Calculated properties

At the HSE06 hybrid DFT level, the neutral point defect V_Mo in orthorhombic MoSi3C4 (#25) (32-atom cell, from the pure elements) (remark: doubtful: it includes the strain energy of another functional's geometry) shows a formation enthalpy of 2.45 eV.
According to HSE06 hybrid DFT, the neutral point defect Y_In in tetragonal BaYIn2 (#123) (32-atom cell, from the pure elements) (remark: doubtful: it includes the strain energy of another functional's geometry) has a formation enthalpy of 1.45 eV.
According to PET-OMat-S (machine-learned potential), the neutral point defect V_S (site 6 of 6) in trigonal CdZn7S6Te2 (#156) (48-atom cell, from the pure elements) has a formation enthalpy of 3.39 eV.
According to PET-OMat-S (machine-learned potential), the neutral point defect Mg_Ca in tetragonal Ca2MgGa3Al4 (#115) (30-atom cell, from the pure elements) has a formation enthalpy of 1.66 eV.
According to r2SCAN meta-GGA, the neutral point defect Vac_V in orthorhombic VCu5Al2 (#47) (32-atom cell, from the pure elements) has a formation enthalpy of 0.91 eV.
At the r2SCAN meta-GGA level, the neutral point defect H_i in monoclinic LuPb2SbO6 (#12) (30-atom cell, from the pure elements) (remark: doubtful: the cell's symmetry or starting geometry may have kept it from a lower structure) shows a formation enthalpy of 2.61 eV.
According to MACE-MPA-0 (machine-learned potential), the neutral point defect Rh_Sc in cubic Sc2Rh6B (#225) (36-atom cell, from the pure elements) has a formation enthalpy of 3.63 eV.
According to DFT (PBEsol), the neutral point defect V_As in orthorhombic Ga3AlAs2Sb2 (#35) (32-atom cell, from the pure elements) has a formation enthalpy of 2.97 eV.
At the optB88-vdW level, a neutral Se vacancy (next to 3 Hf) in Hf2SnSe6 (C2/m) (27-atom cell, from the pure elements) shows a formation enthalpy of 2.29 eV.
According to HSE06 hybrid DFT, the neutral point defect V_O (2-fold site) in orthorhombic PbTi2O5 (#59) (32-atom cell, from the pure elements) has a formation enthalpy of 5.53 eV.
At the DFT-LDA level, the neutral point defect Sb_i in tetragonal La5PSb4 (#139) (30-atom cell, from the pure elements) (remark: doubtful: it includes the strain energy of another functional's geometry) shows a formation enthalpy of 2.18 eV.
At the DFT-LDA level, the neutral point defect V_Al in monoclinic Ga2AlP3 (#9) (48-atom cell, from the pure elements) (remark: doubtful: it includes the strain energy of another functional's geometry) shows a formation enthalpy of 5.08 eV.
According to MS-PBEl, a neutral Al vacancy (site 1 of 6) in Al6P3As2Sb (Cm) (36-atom cell, from the pure elements) (remark: doubtful: it includes the strain energy of another functional's geometry) has a formation enthalpy of 3.39 eV.
According to BEEF-vdW, the neutral point defect H_i in rhombohedral MnB2TiO6 (#148) (40-atom cell, from the pure elements) (remark: doubtful: it includes the strain energy of another functional's geometry) has a formation enthalpy of 1.63 eV.
At the r2SCAN+rVV10 level, the neutral point defect V_Ga in hexagonal ScPtGa (#187) (36-atom cell, from the pure elements) (remark: doubtful: the cells may differ in a second way, such as a distortion that only some of them made, so their differences needn't come from the stated change) shows a formation enthalpy of 2.02 eV.
According to mBEEF, the neutral point defect V_Mo (site 1 of 4) in tetragonal WMo7 (#123) (32-atom cell, W-rich) (remark: doubtful: it includes the strain energy of another functional's geometry) has a formation enthalpy of 3.19 eV.
According to r2SCAN meta-GGA, the neutral point defect V_Br in rock-salt AgBr (32-atom cell, Br-rich) has a formation enthalpy of 2.17 eV.
At the r2SCAN meta-GGA level, the neutral point defect Sn_Zn in tetragonal Ca2ZnSn (#123) (32-atom cell, from the pure elements) shows a formation enthalpy of -0.48 eV.
According to rMS-RPBEl, the neutral point defect V_Fe in cubic Fe2Pd (#227) (24-atom cell, Pd-rich) (remark: doubtful: it includes the strain energy of another functional's geometry) has a formation enthalpy of 1.05 eV.
At the r2SCAN meta-GGA level, the neutral point defect V_Ni (next to 12 Ni) in cubic TaNi7 (#225) (32-atom cell, Ta-rich) shows a formation enthalpy of 1.45 eV.
According to DFT (PBEsol), the neutral point defect V_S (next to 2 Cd, 1 Hg and 1 Mg) in monoclinic Mg2Cd3HgS6 (#8) (36-atom cell, from the pure elements) has a formation enthalpy of 2.24 eV.
According to PET-OMat-S (machine-learned potential), the neutral point defect V_Cu (next to 6 Cu and 6 Zn) in triclinic NiCu7Zn4 (#2) (24-atom cell, from the pure elements) has a formation enthalpy of 0.73 eV.
At the r2SCAN+SOC level, the neutral point defect Y_i in tetragonal Mg2Y3 (#123) (40-atom cell, Y-rich) (remark: doubtful: it includes the strain energy of another functional's geometry) shows a formation enthalpy of 2.50 eV.
At the r2SCAN meta-GGA level, a neutral Ge vacancy in La2Rh3Ge (P63/mmc) (36-atom cell, from the pure elements) shows a formation enthalpy of 2.43 eV.